First-principles data

crystal & space group & system & method & work function [eV] \\
\hline
lithium aluminum gallium oxide (Li$_{3}$AlGa$_{2}$O$_{6}$) & C2/m & (100) facet, film thickness 8.4 Å & PBE+D3(BJ) & 5.14 \\